Calculated properties

transition-state theory on optB88-vdW//r2SCAN+rVV10 (no better than guessing on published processes) gives the initial uptake of MoOCl4 with no inhibitor on bare molybdenum(110) versus amorphous HfO₂, OH coverage 6.7 nm⁻² (precursor supplied at 10 Pa) (remark: r2SCAN+rVV10 missed its lab check on sticking probabilities; first steps on ideal surfaces, not a film's selectivity; one patch of a glass that a learned potential made; the limits are for a further step that takes 1 s or no time; this approach missed its lab check on selectivity; uptake on HfO2 may be too low; uptake on Mo(110) may be too high) a lower limit of log10 of the uptake rate on Mo(110) over that on HfO2 (550 °C) of 2.2 and a upper limit of log10 of the uptake rate on Mo(110) over that on HfO2 (550 °C) of 4.4.